Simulation summary

crystal, symmetry, theory, result
TiV2W, F-43m, DFT-r2SCAN, unscreened plasma energy of free electrons 4.42 eV; lowest plasmon 10.39 eV; sunlight absorbed by an opaque piece 38 %; daylight through a 10 nm film 20 %; mean interband ε2 from 800 to 2500 nm 49
AgCd5Cl12, C2/m, r2SCAN+rVV10, effective density of valence states at 300 K 1.3e+21 per cm³; distance to the next valence band of its spin 0.01 eV